Computed values

When Sr(VO)2(PO4)2 (Fdd2) is calculated with r2SCAN+U, the energy lowering from the most stable collinear to a spiral spin structure is 0.0 meV per magnetic atom, the spin-spiral turn angle between the closest neighbors that turn, measured from collinear alignment is 0.00 degrees and the spin-spiral rotation angle per unit length is 0 ° per nm.

When CuFe3O6 (Ia-3) is calculated with r2SCAN+U, the shear modulus is 78 GPa and the E is 207 GPa.

We ran r2SCAN+rVV10 on CuHfSnO5 (Cmc21) and found that its largest local moment is 0.60 μ_B, its net magnetization is 0.00 T and its energy of the lowest non-ferromagnetic order relative to the ferromagnetic state is -25 meV per magnetic atom.

We ran DFT-r2SCAN on BaMg2Sc2N4 (C2/m) and found that its net magnetization is 0.00 μB per atom.

We ran DFT-r2SCAN on CaY2HfSe6 (C2) and found that its net magnetization is 0.00 μB per atom.

We ran DFT-r2SCAN on Mg5Si (P21/m) and found that its volume per atom is 22.2 Å³/atom.

When Mg2NiTi5N8 (R-3m) is calculated with DFT-r2SCAN, the ΔH_f is -1.49 eV/atom.

We ran r2SCAN+U on YTi7O12 (C2/c) and found that its ΔH_f is -3.22 eV/atom.